A surface N atom (bonded to 3 Si, and to Hf of the adsorbate; 1.4 Å below the adsorbate-free surface's top heavy atom) beside intact adsorbed HfI4 on amorphous Si₃N₄ slab terminated by NH₂ (4.3 nm⁻²) and NH (4.3 nm⁻²) (surface concentration Γ = 0.86 nm⁻²) was studied in r²SCAN+rVV10 (remark: one small patch, and a learned potential made the glass; the surface is metastable, as it has a lower form; at best metastable, as a reacted form is lower), where its shortest bond length N-Si equals 1.80 Å, its longest bond length N-Si equals 1.86 Å and its bond length N-Hf (to the adsorbate) equals 2.33 Å.